DFT results

According to r²SCAN, Mg₃PtPd(010) surface [Cmcm, no. 63] (film 15.9 angstroms in thickness) has a vacuum work function of 2.78 eV.